Task: estimate the a learned potential, on a structure that it relaxed and DFT didn't result for TaW3 (space group Fm-3m) (partner: Zn(0001)).
Answer: work of adhesion to Zn(0001) by a learned potential, on a structure that it relaxed and DFT didn't 3.70 J/m² and wetting ratio with Zn(0001) by a learned potential, on a structure that it relaxed and DFT didn't 3.07